DFT results

Compound; Symmetry; System; Theory; ΔE relative to the P-4m2 ordered structure (33% unlike pairs) [meV atom⁻¹]
ordered GaP0.5Sb0.5; P-4m2; ordering with P-4m2 symmetry, 50% of pairs unlike; PBEsol; 3.818